First-principles data

compound, space group, case, experiment, theory, remark, result
nickel indium oxide (NiIn₂O₄), #74, in the NiGa₂O₄ lattice, -, DFT-PBEsol, -, reflectance at 589 nm 17.19 %; refractive index at 589 nm 2.277; extinction coefficient at 589 nm 0.509; refractive index at 193 nm 2.006; extinction coefficient at 193 nm 1.034
Ta-Ag-In compound Ta₅AgIn₄, #123, under 8 GPa, -, DFT-PBEsol, doubtful, reflectance at 589 nm 52.12 %; refractive index at 589 nm 2.539; extinction coefficient at 589 nm 2.948
silver gold sulfide (AgAuS₂), #12, biaxially strained by +1.5% in the (010) plane, -, rev-vdW-DF2, -, reflectance at 589 nm 44.83 %; refractive index at 589 nm 2.715; extinction coefficient at 589 nm 2.426; refractive index at 193 nm 1.511; extinction coefficient at 193 nm 1.866
BaLa2SnO6, P4/mmm, -, -, DFT-r2SCAN, -, reflectance at 589 nm 2.936 %; refractive index at 589 nm 1.094; extinction coefficient at 589 nm 0.351; refractive index at 193 nm 2.082; extinction coefficient at 193 nm 0.483
cadmium zinc oxide (CdZn₃O₄), #115, biaxially strained by -2.25% in the (001) plane, -, DFT-r2SCAN, -, reflectance at 589 nm 13.19 %; refractive index at 589 nm 2.003; extinction coefficient at 589 nm 0.460; refractive index at 193 nm 1.909; extinction coefficient at 193 nm 0.498
Cu₆SiGe, #25, uniaxial strain ε = -3% along [100], -, BEEF-vdW, -, reflectance at 589 nm 49.84 %; refractive index at 589 nm 3.034; extinction coefficient at 589 nm 2.815; refractive index at 193 nm 1.438; extinction coefficient at 193 nm 2.023
Hf3In2, R-3m, at 2 GPa, -, DFT-PBEsol, -, reflectance at 589 nm 51.24 %; refractive index at 589 nm 3.461; extinction coefficient at 589 nm 2.914; refractive index at 193 nm 1.306; extinction coefficient at 193 nm 2.280
W₂Pt₂S₃Se₅, #6, -, -, rev-vdW-DF2, -, reflectance at 589 nm 45.63 %; refractive index at 589 nm 3.861; extinction coefficient at 589 nm 2.185; refractive index at 193 nm 1.907; extinction coefficient at 193 nm 2.022
VBSbO, P4/nmm, on the lattice of VBAsO, -, DFT-PBEsol, -, reflectance at 589 nm 57.53 %; refractive index at 589 nm 2.808; extinction coefficient at 589 nm 3.456; refractive index at 193 nm 1.283; extinction coefficient at 193 nm 1.961
CuAu-ordered CuInS2, P-4m2, +1.6% biaxial strain in the (001) plane, "unstrained CuInS2 (chalcopyrite, I-42d): refractive index 2.6", DFT-PBEsol, -, reflectance at 589 nm 25.51 %; refractive index at 589 nm 2.790; extinction coefficient at 589 nm 0.787; refractive index at 193 nm 1.795; extinction coefficient at 193 nm 1.737
IrN, F-43m, -, -, DFT-PBEsol, -, reflectance at 589 nm 68.32 %
CrAs (chromium arsenide), #109, -, -, DFT-PBEsol, -, reflectance at 589 nm 45.15 %; refractive index at 589 nm 3.217; refractive index at 193 nm 1.662; extinction coefficient at 193 nm 2.799